Simulation summary

Crystal; Space group; Functional; Result
Sc4Se3S; Cmmm, No. 65; r2SCAN; "shear modulus μ 47 GPa; elastic modulus (E) 121 GPa"
ZnBe2Se3; Cc, No. 9; an optimally tuned hybrid with spin-orbit coupling; calculated band gap E_g 4.03 eV